Calculated properties

compound  symmetry  system  method  remark  result
tetragonal Nb2MoGa2(101) slab  No. 127  7.8 Å thick layer  HSE06  doubtful: it includes the strain energy of another functional's geometry  surface energy γ 2.48 J/m2
Y2Ge3N4O3  -  (100)-cut slab, thickness t ≈ 8 Å (ordered-cell indices), Sb substitution at the outermost N sites  HSE03  -  electron affinity 3.80 eV
tetragonal Ni6In2C  No. 123  N_i^× defect, vs. pure elements, 36 atoms/cell  MS1  doubtful: it includes the strain energy of another functional's geometry  ΔE_f 2.08 eV
rhombohedral LiTl2TiCl6(10-10) slab  No. 148  6.0 Å thick layer  r2SCAN+rVV10  -  valence band maximum below the vacuum level 4.86 eV
orthorhombic CaPdIn2(001) slab  No. 63  7.7 Å thick layer  r2SCAN+SOC  doubtful  density of electronic states g(E) within roughly 0.2 eV on either side of the Fermi level 0.590 states/eV per atom
monoclinic Ca3Pt8In  No. 8  Na_Ca defect (next to 4 Ca and 12 Pt), 1-in-9 replacement  HSE06  -  density of electronic states g(E) within roughly 0.4 eV on either side of the Fermi level 0.342 states/eV per atom
MgPbSSe  P-6m2  -  HISS  -  theoretical lowest direct band-gap energy E_dir 1.761 eV; directionally averaged hole effective mass (harmonic mean) 0.335 m_0
orthorhombic Co2Cu4AgAl  No. 25  -  EAM (force field)  -  V/N 13.1 Å³ per atom
tetragonal GaAl2BN4  No. 82  Zn_Ga defect, 1-in-5 replacement  r2SCAN+rVV10  -  total spin magnetic moment of the cell 1 μB; maximum local spin moment 0.113 μB
hexagonal Sc4SnC2Se(11-20) slab  No. 187  8.5 Å thick layer  r2SCAN+D3(BJ)+SOC  -  electron affinity 3.47 eV
A15 Nb3Au  -  As_Nb defect, 1-in-24 replacement  PBEsol  -  density of electronic states g(E) within roughly 0.4 eV on either side of the Fermi level 1.059 states/eV per atom
trigonal Mg2PbS3(11-20) slab  No. 164  3.8 Å thick layer  HSE06  -  surface energy γ 0.30 J/m2
trigonal Ga4PAs3  No. 156  P_Ga^× defect (site 6 of 8), vs. pure elements, 48 atoms/cell  PBEsol  -  ΔE_f 2.30 eV
tetragonal Sc4FeRh3  No. 139  Va_Sc^× defect, 32 atoms per supercell  r2SCAN+rVV10  doubtful: the cells may be in different spin or electronic states, so their differences needn't come from the stated change  density of electronic states g(E) within roughly 0.4 eV on either side of the Fermi level 0.508 states/eV per atom; degree of spin polarisation around E_F -27.14 %; total spin magnetic moment of the cell 5.693 μB; maximum local spin moment 2.329 μB
monoclinic Cs2PaF7  No. 15  -  HISS  -  theoretical energy gap 7.37 eV
orthorhombic Pt6Ge3Si(010) slab  No. 38  5.2 Å thick layer  PBEsol  -  theoretical energy gap 0.00 eV
monoclinic Cu2Ni3Sn2(010) slab  No. 8  5.8 Å thick layer  HSE06  -  density of electronic states g(E) within roughly 0.2 eV on either side of the Fermi level 0.295 states/eV per atom
monoclinic FeCo2NiB4  No. 6  -  HSE06  -  density of electronic states g(E) within roughly 0.4 eV on either side of the Fermi level 0.081 states/eV per atom
L12 TiRh3  -  -  HSE12s  -  density of electronic states g(E) within roughly 0.4 eV on either side of the Fermi level 0.579 states/eV per atom
CaCu2Al  R3m  (11-20) surface, 10.4 Å film  HSE12s  -  density of electronic states g(E) within roughly 0.2 eV on either side of the Fermi level 0.433 states/eV per atom
FeV2O4  Fd-3m  Mg substituting for Fe, 1 in 4  PBEsol  -  density of electronic states g(E) within roughly 0.4 eV on either side of the Fermi level 0.756 states/eV per atom; degree of spin polarisation around E_F 80.07 %; total spin magnetic moment of the cell 3.551 μB; maximum local spin moment 3.118 μB
tetragonal NbSiSb  No. 129  -  LDA  doubtful: it includes the strain energy of another functional's geometry  heat of formation -0.51 eV/atom
triclinic Si7Ge2Sn5  No. 1  Si_Sn^× defect (site 3 of 5), vs. pure elements, 42 atoms/cell  SG4  doubtful: it includes the strain energy of another functional's geometry  ΔE_f 0.08 eV
orthorhombic Ca2MgO3(001) slab  No. 71  19.5 Å thick layer  r2SCAN+D4  -  theoretical energy gap 2.48 eV
LaNiO3  R-3c  Y substituting for La, 1 in 8  PBEsol  -  density of electronic states g(E) within roughly 0.4 eV on either side of the Fermi level 0.404 states/eV per atom; total spin magnetic moment of the cell 0.000 μB; maximum local spin moment 0.000 μB
triclinic Cd2CuP2O8(001) slab  No. 2  13.0 Å thick layer  r2SCAN+D3(BJ)-ATM  -  magnetic moment 0.08 μ_B/atom
cubic TaTcIrAl(110) slab  No. 216  10.9 Å thick layer  PBEsol  -  density of electronic states g(E) within roughly 0.2 eV on either side of the Fermi level 0.498 states/eV per atom
CaAl2O4  P21/m  Ni substituting for Ca, 1 in 4  r2SCAN  -  total spin magnetic moment of the cell 2 μB; maximum local spin moment 1.657 μB
K2Pb2Ge2O7  P-3  (10-10) surface, 10.0 Å film  r2SCAN+rVV10  -  theoretical energy gap 2.82 eV
Cd2Hg2STe3  R3m  -  PET-MAD-S 1.6 (machine-learned potential)  -  heat of formation -0.38 eV/atom
tetragonal YScRuAg  No. 99  Y_i^× defect, vs. pure elements, 32 atoms/cell  PBEsol  -  ΔE_f 4.67 eV
Ti3PdNi2  P4/mmm  (110) surface, 7.9 Å film  r2SCAN+rVV10  -  surface energy γ 2.00 J/m2